DFT results

Compound, Case, Functional, Remark, Molecular adsorption energy (negative if bound) [eV]
amorphous HfO2 surface bearing 6.7 OH groups per nm², "Hf(NO3)4 adsorbed on a full inhibitor layer of (dimethylamino)trimethylsilane (bound by SiMe3(NMe2) + H* → SiC3H9* + C2H7N; 2.5 per nm²), surface cell area 1.19 nm²", r2SCAN+rVV10, not checked against measurements; it binds more strongly between the inhibitors; one patch of a glass that a learned potential made, -0.67
clean (111) facet of Cu, "H2O adsorbed on a full inhibitor layer of CF3COOH (bound by CF3COOH → C2O2F3* + ½ H2; 6.1 per nm²), surface cell area 1.48 nm²", rev-vdW-DF2//r2SCAN+rVV10, r2SCAN+rVV10 missed its lab check on layers' densities and losses; includes a rearrangement of the surface, -0.71
clean (110) facet of Mo, "MoF6 adsorbed on a full inhibitor layer of bis(dimethylamino)dimethylsilane (bound by SiMe2(NMe2)2 → SiC6H17N2* + ½ H2; 2.0 per nm²), less one molecule per cell,, surface cell area 1.54 nm²", optB88-vdW//r2SCAN+rVV10, not checked against measurements, -4.53
"Si(100)-(2×1), with one H on each dimer atom, carrying the product of Mo(C6H6)2 → Mo(C6H6)* + C6H6", "H2 adsorbed, surface cell area 1.18 nm²", HSE06-D3(BJ)//r2SCAN+rVV10, not checked against measurements; a bond of the adsorbed molecule is much longer than in the gas; the precursor's own reaction is doubtful, -0.85
bare TiN(100) surface, "MoO2Cl2 adsorbed on a full inhibitor layer of 1-octanethiol (bound by OctSH → C8H17S* + ½ H2; 5.6 per nm²), less one molecule per cell,, surface cell area 1.78 nm²", optB88-vdW//r2SCAN+rVV10, "not checked against measurements; the adsorbed precursor has a lower state, perhaps behind a barrier; the reference layer relaxed to a lower form", -0.56
"amorphous MoO3 with 4.1 OH per nm² (a model of molybdenum's native oxide), carrying the product of Mo(cht)(CO)3 → Mo(cht)(CO)2* + CO", "H2 adsorbed, surface cell area 1.46 nm²", r2SCAN+rVV10, not checked against measurements; one patch of a glass that a learned potential made; the precursor's own reaction is doubtful; the reference surface relaxed to a lower form, -0.30
clean (0001) facet of Ru, "H2O adsorbed on a full inhibitor layer of octylphosphonic acid (bound by OctPO3H2 → PC8H18O3* + ½ H2; 5.7 per nm²), surface cell area 1.57 nm²", r2SCAN+rVV10, this method missed its lab check on layers' densities and losses; includes a rearrangement of the surface, -0.87
"SiOCH, modeled as methylated amorphous SiO2 with 2.8 Si-CH3 and 1.4 OH per nm²", "tricarbonyl(trimethylenemethane)ruthenium adsorbed on a full inhibitor layer of 1,3-diisopropylimidazol-2-ylidene (bound by IiPr + H* → C9H17N2*; 0.7 per nm²), surface cell area 1.45 nm²", optB88-vdW//r2SCAN+rVV10, not checked against measurements; one patch of a glass that a learned potential made; the slab may have a lower form, -0.76
clean (110) facet of W, "tetrakis(dimethylamido)molybdenum adsorbed on a full inhibitor layer of butanethiol (bound by BuSH → C4H9S* + ½ H2; 6.1 per nm²), less one molecule per cell,, surface cell area 1.48 nm²", rev-vdW-DF2//r2SCAN+rVV10, not checked against measurements; the reference layer relaxed to a lower form, -0.50
disordered RuO2 adlayer on Ru(0001) with surface OH coverage of 3.8 per nm² (model of native RuOx on Ru), "tetrakis(dimethylamido)molybdenum adsorbed, surface cell area 1.57 nm²", r2SCAN+rVV10, not checked against measurements; includes a change of the surface's moments; includes a rearrangement of the surface; one patch of a glass that a learned potential made, -3.82
"bare cubic TaN(100), distorted", "bis(ethylcyclopentadienyl)ruthenium adsorbed, surface cell area 1.54 nm²", r2SCAN+rVV10, not checked against measurements; a structure isn't fully relaxed; the ideal slab's distortion is peculiar to this cell, -1.19
"amorphous Si3N4, surface groups: 4.3 NH2/nm² + 4.3 NH/nm²", "MoCl5 adsorbed on a full inhibitor layer of phenol (bound by phenol → C6H5O* + H*; 1.7 per nm²), surface cell area 1.16 nm²", rev-vdW-DF2//r2SCAN+rVV10, not checked against measurements; one patch of a glass that a learned potential made; the slab has a lower form, -1.40